At the ωB97M-V//ωB97X-D3(BJ) level, dissociative electron attachment to gas-phase HF yielding H⁻ and F (remark: not checked against measurements) shows a thermodynamic threshold energy at 0 K of 4.98 eV.
At the r2SCAN+rVV10//rev-vdW-DF2 level, CHOH* decomposition to CH* + OH* on an Si-terminated PtSi(011) slab with axes labelled so that b < a < c (remark: the same calculation in rev-vdW-DF2 missed its lab check) shows an Ea from the adsorbed reactant of 0.71 eV.
At the transition-state theory on r2SCAN+rVV10 level, the ligand transfer F* + SiCl4 → Cl* + SiFCl3, which hands Cl to a top Sn atom (originally bonded to 6 F) on (001)-oriented SnF4 surface (surface area of 1.65 nm² per cell) (remark: this method missed its lab check on barriers) shows a lg(r/s⁻¹) per free surface site at 150 °C, starting from the gas at a pressure of 1 Torr of -7.9, a lg(r/s⁻¹) per free surface site at 250 °C, starting from the gas at a pressure of 1 Torr of -6.3, a lg(r/s⁻¹) per free surface site at 350 °C, starting from the gas at a pressure of 1 Torr of -5.2, a log10 of the rate constant (s⁻¹) from the adsorbed state at 150 °C of -0.3, a log10 of the rate constant (s⁻¹) from the adsorbed state at 250 °C of 2.0 and a log10 of the rate constant (s⁻¹) from the adsorbed state at 350 °C of 3.5.
At the harmonic transition-state theory on RPBE//rev-vdW-DF2 level, the reaction CH* → C* + H* on Si-terminated MnP-type RhSi(011) (axes b < a < c) shows a log10 of the forward rate coefficient in s⁻¹ at 200 °C of -1.6, a log10 of the forward rate coefficient in s⁻¹ at 300 °C of 1.0, a log10 of the forward rate coefficient in s⁻¹ at 400 °C of 2.8 and a log10 of the backward rate constant in site⁻¹ s⁻¹ at 300 °C and unit coverages of 5.9.
At the transition-state theory on optB88-vdW//r2SCAN+rVV10 level, the reaction N-H* + Si2Cl6 → N-SiCl3* + SiHCl3 on amorphous Si3N4 with surface densities of 4.3 NH2 and 4.3 NH per nm² (supercell area 1.16 nm², p_gas = 10 Pa) (remark: r2SCAN+rVV10 missed its lab check on sticking probabilities; a higher saddle may lie on the way; includes a surface proton's move; its edge-sharing tetrahedra may be unusually reactive; one patch of a glass that a learned potential made; the slab has a lower form; with estimated vibrations) shows a log10(r_net / s⁻¹) per site at 150 °C, competing reactions neglected of 3.8, a log10(r_net / s⁻¹) per site at 250 °C, competing reactions neglected of 3.1, a log10(r_net / s⁻¹) per site at 350 °C, competing reactions neglected of 2.3 and a log10(r_net / s⁻¹) per site at 450 °C, competing reactions neglected of 1.8.
According to r2SCAN+rVV10//rev-vdW-DF2, breakdown of RuO(CH2CHCHCH2) already adsorbed on ruthenium (0001) into RuO* and CH2CHCHCH2* (remark: this method puts whole depositions too far uphill) has a reaction energy with each species adsorbed separately of 0.14 eV.
According to r2SCAN, slip by 1/2[1-10] on (111) in aluminium arsenide (F-43m) (slip between the widely spaced atomic planes (shuffle)) has a Burgers vector magnitude of the slip of 4.016 Å.
At the optB88-vdW//r2SCAN+rVV10 level, the reaction O-H* + SiMe3(NMe2) → O-SiMe3* + HNMe2 (SiMe3(NMe2) = (dimethylamino)trimethylsilane) on methylated a-SiO2 representing SiOCH, with surface densities of 2.8 nm⁻² for Si-CH3 and 1.4 nm⁻² for OH (A = 1.45 nm² per cell) (remark: not checked against measurements; one patch of a glass that a learned potential made; the slab may have a lower form) shows an adsorbed-product state energy with respect to the isolated reactants of -1.62 eV, a reaction energy to the fully separated products, referenced to the separated reactants of -1.06 eV and an energy of desorption of the volatile product of 0.57 eV.
At the r2SCAN level, an O atom (bonded to 1 In and 2 Ga; 3.40 Å from the defect) at interstitial H (charge +1; as a hydroxyl; nearest metals In at 2.3 Å, Ga at 2.4 Å, In at 2.5 Å, Ga at 2.6 Å and Ga at 2.9 Å) in a-InGaZnO4 (remark: such values missed their lab check; a learned potential made the glass) shows a ¹⁷O quadrupolar coupling constant C_Q of 5.05 MHz and an electric field gradient asymmetry parameter of 0.17.
According to r2SCAN+rVV10, rock salt-type AlN:Ca,Ta (4.17% Ca, 2.08% Ta, relative to all cations) (relaxed lattice parameters and positions (zero stress), one Al45Ca2TaN48 SQS, no configurational averaging) (remark: not checked against measurements) has an a lattice parameter of 4.087 Å.
According to HSE06 ΔSCF on r2SCAN geometries, Ga on Sn's site next to Ta on Sn's site in rutile SnO2 (P42/mnm) (charge 0, atom: Ta with 6 O at 1.93 to 2.06 Å, part of the defect) (remark: such values missed their lab check, which had only other elements; the frozen core may make Ta's shifts 10 to 20% too large) has a Ta 4f BE shift referenced to the tantalum-on-tin defect with charge +1 of -0.57 eV.
According to PBE0-D3(BJ)/SMD//B3LYP-D4, NH3-induced splitting of Si(OH)F2-OSiH3 (SiO2 model cluster) at its Si–O bond under aqueous conditions (extra explicit waters: 3, etchant: 1 M, mechanism: associative) (remark: this method missed its lab check; the change with temperature is unreliable) has a per-bond log10 TST rate (rate in s⁻¹) for 1 M etchant at T = 80 °C of 1.4.
At the r2SCAN + T-matrix and Boltzmann transport level, a B-on-In substitution (BIn) in bixbyite indium sesquioxide (Ia-3) (B displaced from the C2 In site (B_i–V_In-like), q = 0, 1×10²⁰ defects/cm³) (remark: this method missed its lab check) shows an average defect scattering rate of 0.5 THz phonons from the force-constant difference alone of 0.18 ns⁻¹, an average defect scattering rate of 1 THz phonons from the force-constant difference alone of 3.5 ns⁻¹, an average defect scattering rate of 1.5 THz phonons from the force-constant difference alone of 33 ns⁻¹, an average defect scattering rate of 2 THz phonons from the force-constant difference alone of 110 ns⁻¹, an average defect scattering rate of 3 THz phonons from the force-constant difference alone of 130 ns⁻¹ and an average defect scattering rate of 4 THz phonons from the force-constant difference alone of 130 ns⁻¹.
According to PW6B95-D3(BJ)//ωB97X-D3(BJ), the gas-phase oxidative addition Ru(CO)4 + CH3CH2I → Ru(C2H5)I(CO)4 (remark: the same calculation in ωB97M-V missed its lab check on activation energies; backside and radical paths weren't searched) has a ΔH‡(298 K) relative to separated reactants on the singlet surface of 51.8 kJ mol⁻¹.
According to ωB97M-V/C-PCM//B3LYP-D4, the aqueous reaction with reactants CH3C(O)OOH and SiH2(OH)(SiH2OH) and products CH3COOH and SiH2(OH)(OSiH2OH) (un-ionized molecules at 1 M in pure water, without explicit solvation) (remark: checked against only a few measurements) has a Gibbs free energy change for the reaction at 25 °C of -574.4 kJ mol⁻¹.
At the rev-vdW-DF2 level, CH3C(CH2)NCHC_ad → CH2C(CH2)NCHC_ad + H_ad on δ-Ni2Si (100) (Ni-terminated, axes b < a < c) (remark: this method missed its lab check; the surface itself rearranges) shows an Ea from the adsorbed reactant of 0.87 eV.
At the LDA level, wurtzite Al0.67Sc0.33N doped with 16.7% B on the cation sites ((0001) film, -3% biaxial strain, one Al24Sc16B8N48 SQS, single-domain) (remark: not checked against measurements) shows a piezoelectric stress constant e33 of 1.72 C/m2, a piezoelectric stress constant e31 of -0.82 C/m2, a piezoelectric stress constant e15 of -0.41 C/m2 and an effective piezoelectric stress coefficient e31,f of a clamped film of -1.77 C/m2.
At the scalar-relativistic LDA level, an isolated Zn⁰–Pd⁰ atom pair (lowest-lying state found, unrestricted orbitals) (remark: unlike r2SCAN's) shows a net number of unpaired electrons at 0.3 Å of 2.
At the HSE06 ΔSCF on r2SCAN+rVV10 geometries level, an N atom (in a molecule with no bond to the surface; bonded to 2 H and C; accepting an H bond from O, donating an H bond to O) of intact adsorbed aniline on silicon (100) surface (2×1) whose dimers each carry one hydrogen atom and one OH group, with all the groups on the same side of the row (0.85 nm⁻² coverage) (remark: not checked against measurements) shows a N 1s binding energy shift relative to N bonded to 2 H and C in gas-phase aniline of -0.90 eV.
At the PBE0-D3(BJ)//ωB97X-D3(BJ) level, gaseous RhFCl⁺ (triplet, cation of: chlorofluororhodium) (remark: the singlet is spin-contaminated, so the true gap is probably about twice this; a ground state's spin is unsure) shows a singlet–triplet splitting ΔEST (singlet minus triplet, no ZPE) of 0.25 eV.
According to PBE0-D3(BJ)//ωB97X-D3(BJ), the gas-phase dissociative electron attachment e⁻ + Ti(NH2)2 → Ti(NH2) + NH2⁻ (remark: not checked against measurements) has a thermodynamic threshold energy at 0 K of 3.39 eV.
According to r2SCAN+rVV10, atomic F adsorbed on the clean InAs(110) surface (adsorbate density 0.64 nm^-2) (remark: a self-trapped state could be lower; the gap nearly closes, so it's sensitive to the cell and method) has a Bader net charge on the adsorbed molecule or its fragments of -0.85 e, a shift in the local vacuum level above the surface upon adsorption of 0.11 eV and an adsorbate magnetic moment, Hirshfeld spin analysis, magnitude of 0.00 μ_B.
According to ωB97X-D3(BJ), the gas-phase ligand exchange GaF3 + SiH2Cl2 → GaHF2 + SiHCl2F has a newly formed Ga–H bond distance in product 1 of 1.54 Å, a Mayer bond index for the Ga-H bond formed in the first product of 0.97, a Hirshfeld charge of Ga in the first product of 0.68 e, a Si–F internuclear separation for the new bond in the second-listed product of 1.59 Å, a Mayer bond index for the Si-F bond formed in the second product of 1.15 and a Hirshfeld charge on Si in the second product of 0.43 e.
At the rev-vdW-DF2 on r2SCAN+rVV10 geometries level, Bi single atom on defective free-standing 1H-MoS2 monolayer with one missing Mo atom (remark: not checked against measurements; a trap on the path costs more to leave; assumes that the spin changes freely; leaving the opening costs more) shows a through-plane migration barrier across the sheet from the landing site of 1.05 eV.
According to r2SCAN+rVV10, C on Se's site in free-standing monolayer InSe (remark: a lower bound, as the guest's own compounds aren't counted; not checked against measurements) has a zero-charge formation energy under indium-rich conditions, with carbon from graphite of 3.75 eV and a zero-charge formation energy under selenium-rich conditions, with carbon from graphite of 4.95 eV.
According to r2SCAN+rVV10//rev-vdW-DF2, *MoF2 + *H → *MoF + *HF on MoSi2(10-11) (hexagonal, Si-terminated) (remark: this method puts whole depositions too far uphill) has a reaction energy with each species adsorbed separately of 0.97 eV.
According to RPBE//rev-vdW-DF2, the bond scission of adsorbed WI2 that gives WI* and I* on tungsten (110) (remark: this method puts whole depositions too far uphill; a bond is so stretched that an adsorbate may be little more than its pieces; a pose with a barely broken bond is lower) has a reaction energy with each species adsorbed separately of -0.20 eV.
At the HSE06 ΔSCF on r2SCAN geometries level, an interstitial O atom (O_{i}) in ZB gallium(III) arsenide (charge 0, atom: Ga with 1 O at 1.83 Å and 3 As at 2.42 to 2.43 Å, 1.8 Å from the defect) (remark: such values missed their lab check, which had only other elements; one k-point can split like atoms by about 0.3 eV; it probably gave Ga-O's shift in GaAs the wrong sign) shows a Ga 2p BE shift vs. pristine crystal of -0.23 eV.
According to LC-ωPBE-D3(BJ)/SMD//B3LYP-D4 with no outer waters, the reaction [SnF(OH)3(H2O)2] + HF ⇌ [SnF2(OH)2(H2O)2] + H2O in aqueous solution (remark: not checked against measurements, and ωB97M-V/SMD's mean absolute error on binding constants is 8.1 log units) has a log10(Keq) at T = 25 °C of 7.1.
At the scalar-relativistic r2SCAN level, an isolated Pd⁰–Lu⁰ atom pair (lowest of the calculated electronic states) shows an energy difference ΔE between the second-lowest and lowest electronic configurations found at a separation of 0.4 Å of 0.57 eV, an energy difference ΔE between the second-lowest and lowest electronic configurations found at a separation of 0.45 Å of 0.29 eV, an energy difference ΔE between the second-lowest and lowest electronic configurations found at a separation of 0.5 Å of 0.21 eV, an energy difference ΔE between the second-lowest and lowest electronic configurations found at a separation of 0.6 Å of 0.57 eV, an energy difference ΔE between the second-lowest and lowest electronic configurations found at a separation of 0.7 Å of 0.70 eV and an energy difference ΔE between the second-lowest and lowest electronic configurations found at a separation of 0.8 Å of 0.45 eV.
At the r2SCAN+rVV10 level, the 16-formula-unit anatase TiO2 cell containing 2 In_Ti and 1 oxygen vacancy (V_O) (stress-free Pm cell, most stable ordering found, in the frame of the ideal anatase cell with a ≤ b) (remark: this method missed its lab check) shows a polar soft-mode frequency ωSM along a of 255 1/cm, a soft-mode frequency (E ∥ b) of 83 1/cm, a soft phonon frequency for polarization along c of 313 1/cm, a soft-mode fraction of the ionic dielectric tensor component ε_ion,aa of 0.44, a proportion of the ionic dielectric response along b arising from the soft phonon of 0.18 and a fraction of the c-axis ionic permittivity due to the soft mode of 0.41.
According to r2SCAN+rVV10, Sn-substituted Pca2₁ Hf0.5Zr0.5O2, 6.25% of cation sites (relaxed lattice parameters and positions (zero stress), one Hf15Zr15Sn2O64 SQS, no configurational averaging) has an average Bader charge per Sn atom of 2.60 e, an average Bader charge per Hf atom of 2.73 e, an average Bader charge per Zr atom of 2.69 e and an average Bader charge per O atom of -1.35 e.